Simulation summary

amorphous GaZnO_x (Ga/Zn = 1/1), Zn atom (bonded to 4 O; 3.19 Å from the defect) at an O vacancy (charge +2; the missing O was bonded to 1 Ga and 2 Zn; nearest metals Ga at 2.3 Å, Zn at 2.4 Å, Zn at 2.9 Å, Ga at 2.9 Å and Ga at 3.1 Å) by r²SCAN (remark: such values missed their lab check; a learned potential made the glass) => ⁶⁷Zn NQCC (C_Q) 10.6 MHz, asymmetry parameter η of the electric field gradient tensor 0.65
amorphous InZnO_x (In/Zn = 1/5), Zn atom (bonded to 4 O; 3.44 Å from the defect) at an O vacancy holding one H (charge +1; as H on metal; the missing O was bonded to 1 In and 3 Zn; nearest metals Zn at 2.1 Å, Zn at 2.2 Å, Zn at 2.4 Å, In at 2.4 Å and Zn at 3.1 Å) by LAK on r2SCAN geometries (remark: such values missed their lab check; a learned potential made the glass) => ⁶⁷Zn NQCC (C_Q) 30.0 MHz
amorphous GaZnO_x (Ga/Zn = 1/5), Zn atom (bonded to 4 O at 1.91 to 2.02 Å), quenched, defect-free, sample ID 3 by r²SCAN (remark: such values missed their lab check; a learned potential made the glass) => ⁶⁷Zn NQCC (C_Q) 13.4 MHz, asymmetry parameter η of the electric field gradient tensor 0.53
amorphous InZnO_x (In/Zn = 1/2), Zn atom (bonded to 4 O at 1.95 to 2.07 Å) (the lower in coupling of 2 such), quenched, defect-free, sample ID 6 by r²SCAN (remark: such values missed their lab check; a learned potential made the glass; the sign means little, as η is near 1) => ⁶⁷Zn NQCC (C_Q) -16.0 MHz, asymmetry parameter η of the electric field gradient tensor 0.97